First-principles data

r²SCAN predicts that tetragonal Al2Cu2FeHf2Pd [#115] has a mean Bader charge (Hf) of 1.49 e, a mean Bader charge (Fe) of -1.30 e, a mean Bader charge (Pd) of -1.79 e, a mean Bader charge (Cu) of -0.97 e and a mean Bader charge (Al) of 1.03 e.